Simulation summary

crystal  system  method  remark  C_Q(²H) [MHz]  EFG asymmetry parameter η
InGaZnO4 (amorphous)  H atom (of a hydroxyl; nearest O at 0.965 and 2.89 Å; its O has Ga at 1.96 Å (which has 5 O), Zn at 2.15 Å (5 O), In at 2.63 Å (4 O)) at interstitial H (charge -1; as a hydroxyl; nearest metals Ga at 2.5 Å, Zn at 2.7 Å, In at 3.0 Å, In at 3.2 Å and Zn at 3.6 Å)  LAK on r2SCAN geometries  such values missed their lab check, which had only other elements; a learned potential made the glass; metals trap two of the electrons, and in HSE06 such forms are almost never as stable as charge +1; includes a lasting rearrangement of the glass  0.308  0.03